Calculations on Cu substituting for Au in HfAuIn (P-6m2) (1 in 12) with HSE06 (remark: doubtful: it includes the strain energy of another functional's geometry) yield a substitutional energy of 0.49 eV.

With PBEsol, we obtain for Y substituting for Ca in CaMgSn6 (P4/mmm) (1 in 4) a density of states within about 0.4 eV of the Fermi energy of 0.473 states/eV per atom.

With r²SCAN, we obtain for Pd₁₂CuSb₃ (P4/mmm) an a-axis lattice constant of 3.993 Å and a unit-cell parameter c of 15.79 Å.

Calculations on a two-dimensional (2D) nanosheet of AgSCO₃F₃ (R3̄) (2 layers) with TASK yield a theoretical E_gap of 4.20 eV.

With r²SCAN, we obtain for SnCoGe (F-43m) a density of states within about 0.4 eV of the Fermi energy of 0.564 states/eV per atom.

With r2SCAN+SOC, we obtain for V_Lu⁰ (3-fold site) in Lu₅Rh₃ (P6₃/mcm) (32-atom cell) a density of states within about 0.4 eV of the Fermi energy of 0.598 states/eV per atom.

Calculations on MnPt₄Fe₂Co₃ (P2/m) with r²SCAN yield a net magnetization of 1.73 Bohr magnetons per atom.

Calculations on Y₃Cu₄Si₂(001) surface (C2/m) (23.0 Å film) with HSE06 (remark: doubtful: it includes the strain energy of another functional's geometry) yield a surface energy of 1.25 J/m².

With HSEsol, we obtain for Se_At (site 2 of 3) in K₄NaAt₅ (R3̄m) (1 in 15) a theoretical largest spacing between adjacent energy levels near the Fermi level of 1.989 eV, a theoretical energy gap between occupied and unoccupied states of 1.444 eV, a net spin magnetization integrated over the cell of 1 Bohr magnetons and a maximum local spin moment of 0.508 Bohr magnetons.

Calculations on the (100) surface of Pb2SeTe (Pmn21) (4.5 Å film) with TM (remark: doubtful: it includes the strain energy of another functional's geometry) yield a surface energy of 0.29 J/m².

With PBEsol, we obtain for LuLi₂Ag₃ (P3̄m1) a vt (polycrystal) of 1.564 km s⁻¹ and a θD^el of 200.8 K.

Calculations on Ta_W (next to 6 Se) in W₃MoS₂Se₆ (Cm) (1 in 6) with PET-OMat-S+D3(BJ) (machine-learned potential) yield a substitutional energy of -0.74 eV.

With SCAN+rVV10, we obtain for Si_As in Fe₃As (Pm3̄n) (1 in 8) a density of states within about 0.4 eV of the Fermi energy of 0.491 states/eV per atom, a spin polarisation in the vicinity of the Fermi level of -51.06 % and a maximum local spin moment of 2.560 Bohr magnetons.

With PET-MAD-S 1.6 (machine-learned potential), we obtain for In5GaAs2Sb4 (Cm) an enthalpy of formation of -0.27 eV atom⁻¹.

With HSE06, we obtain for Pd₄NiIn₅(110) surface (P4/mmm) (4.5 Å film) a theoretical E_gap of 0.00 eV.

Calculations on a sheet of TiMoReS6 (Cm) (2 layers) with LDA yield a density of states within about 0.2 eV of the Fermi energy of 0.219 states/eV per atom.

With PBEsol, we obtain for PbZn₃SSe₃ (Pmm2) a Γ-point frequency of the computational cell's topmost phonon branch of 285.2 cm⁻¹.

With OFR2, we obtain for Ir_Ni in L12 PtNi₃ (1 in 24) a density of states within about 0.4 eV of the Fermi energy of 1.388 states/eV per atom, a spin polarisation in the vicinity of the Fermi level of -50.97 %, a net spin magnetization integrated over the cell of 19.87 Bohr magnetons and a maximum local spin moment of 0.819 Bohr magnetons.

Calculations on a (110) film of ScAuAg (about 7 Å thick, with Pd for the outermost Ag) with HSE06 yield a theoretical E_gap of 0.00 eV.

With PBEsol, we obtain for CoNi₂Al₄(0001) surface (R3̄m) (6.5 Å film) a density of states within about 0.2 eV of the Fermi energy of 0.273 states/eV per atom.

Calculations on NpAu₂Si₂(100) surface (I4/mmm) (8.3 Å film) with r²SCAN yield an electron work function of 4.38 eV.

When Al (fcc, Fm-3m) is measured, the mean surface energy is 1.1 J/m². Calculations on aluminum(001) surface (P4₁32) (8.7 Å film) with LDA (remark: doubtful: it includes the strain energy of another functional's geometry) yield a surface energy of 1.02 J/m².

With HSE06, we obtain for AgCu₂Al₂(100) surface (P4/mbm) (10.7 Å film) (remark: doubtful: it includes the strain energy of another functional's geometry) a surface energy of 1.03 J/m².

With PBEsol, we obtain for Ga₄AlSb₅(100) surface (I4̄m2) (8.7 Å film) an ionization potential (IP) of 4.61 eV.